Simulation summary

the anatase polymorph of TiO2 with substitution of 1 Ti by Dy and 1 O by F in every 16 formula units (lowest-energy configuration found, zero stress) was studied in DFT (PBEsol) (remark: the same calculation in r2SCAN+rVV10 missed its lab check; the rutile cell can't hold a distortion that may lower it; these methods wrongly put other TiO2 phases below rutile), where its total energy with respect to the rutile phase equals -65.8 meV per formula unit. Within HSE06 on r2SCAN+rVV10 geometries, TiO2:Gd,Ta (α-PbO2 type, 1 Gd_Ti + 1 Ta_Ti per 16 f.u.) (lowest-energy configuration found, zero stress) (remark: the same calculation in r2SCAN+rVV10 missed its lab check; the rutile cell can't hold a distortion that may lower it; the α-PbO2-type cell is partly reconstructed; the frozen 4f shell biases this method; these methods wrongly put other TiO2 phases below rutile; the α-PbO2-type cell's phonons weren't tested) is found to have a total energy with respect to the rutile phase of -39.2 meV per formula unit. Within HSE06 on r2SCAN+rVV10 geometries, the anatase polymorph of TiO2 with substitution of 1 Ti by Sc and 1 O by Cl in every 16 formula units (lowest-energy configuration found, zero stress) (remark: the same calculation in r2SCAN+rVV10 missed its lab check; the rutile cell can't hold a distortion that may lower it; these methods wrongly put other TiO2 phases below rutile) is found to have a total energy with respect to the rutile phase of -48.0 meV per formula unit. an anatase cell of 16 TiO2 units in which neodymium replaces 2 of the titanium atoms and 1 oxygen atom is missing (lowest-energy configuration found, zero stress) was studied in r2SCAN+rVV10 (remark: this method missed its lab check; the rutile cell is partly reconstructed; the rutile cell can't hold a distortion that may lower it; the anatase cell is partly reconstructed; these methods wrongly put other TiO2 phases below rutile), where its total energy with respect to the rutile phase equals -25.3 meV per formula unit. Within r2SCAN+rVV10, TiO2:Zn,W (α-PbO2 type, 1 Zn_Ti + 1 W_Ti per 16 f.u.) (lowest-energy configuration found, zero stress) (remark: this method missed its lab check; these methods wrongly put other TiO2 phases below rutile; the α-PbO2-type cell's phonons weren't tested) is found to have a total energy with respect to the rutile phase of -13.2 meV per formula unit. α-PbO2-type TiO2 co-doped with 1 Gd on Ti sites and 1 F on O sites in 16 formula units (lowest-energy configuration found, zero stress) was studied in DFT-LDA (remark: the same calculation in r2SCAN+rVV10 missed its lab check; the rutile cell can't hold a distortion that may lower it; the α-PbO2-type cell is partly reconstructed; these methods wrongly put other TiO2 phases below rutile; the α-PbO2-type cell's phonons weren't tested), where its total energy with respect to the rutile phase equals -47.0 meV per formula unit. Be/Sb co-substituted anatase TiO2 with 1 Be and 2 Sb on the Ti sublattice per 16 f.u. (lowest-energy configuration found, zero stress) was studied in DFT (PBEsol) (remark: the same calculation in r2SCAN+rVV10 missed its lab check; the rutile cell is partly reconstructed; the rutile cell can't hold a distortion that may lower it; these methods wrongly put other TiO2 phases below rutile), where its total energy with respect to the rutile phase equals 8.5 meV per formula unit. anatase TiO2 with 1 Zn_Ti + 1 Zn_i per 16 f.u. (lowest-energy configuration found, zero stress) was studied in DFT (PBEsol) (remark: the same calculation in r2SCAN+rVV10 missed its lab check; the rutile cell can't hold a distortion that may lower it; these methods wrongly put other TiO2 phases below rutile), where its total energy with respect to the rutile phase equals -40.5 meV per formula unit.